First-principles data

formula & system & method & remark & result \\
\hline
rocksalt-structured AlN with substitutional Lu at a cation fraction of 25% & zero external stress, random alloy modelled by one Al$_{36}$Lu$_{12}$N$_{48}$ SQS & HSE06 on r2SCAN+rVV10 geometries & this method missed its lab check & calculated E$_{gap}$ (counting any defect levels) 3.0 eV \\
wurtzite AlN with Y on 16.7% of the cation sites & (0001) film at 0% biaxial strain, one quasi-random Al40Y8N48 cell, single domain & r2SCAN+rVV10 & - & clamped-ion piezoelectric coefficient e33 -0.50 C/m2; e33 (internal-strain contribution) 2.29 C/m2; clamped-ion elastic stiffness C33 408 GPa \\